Calculated properties

PtCo₃Ge₂Si₂ (space group Pm) was studied in PBEsol, where its volume per atom equals 12.9 Å³ per atom. ordered PbSe₀.₈₇₅Te₀.₁₂₅ (space group C2/m) (-2% biaxial strain in the (100) plane) was studied in GFN1-xTB (tight binding), where its strain energy equals 5.409 meV per atom and its mean biaxial stress (tension positive) equals -1.677 GPa. A 2D form of GeSSe was studied in PBE (remark: doubtful), where its electron affinity (EA) equals 5.90 eV. Within r2SCAN, NaAuBr₂ (space group R3̄m) is found to have a volume per atom of 25.2 Å³ per atom.